Calculated properties

Crystal	Space group	Method	Result
orthorhombic FeSeO₄	Pnma, orthorhombic	DFT-HSE06	calculated direct band gap 2.74 eV
monoclinic C₂H₃CuN₄S	P2₁/c, monoclinic	DFT-HSE06	calculated direct band gap 3.73 eV; bandgap calculated with spin–orbit coupling (SOC) 3.62 eV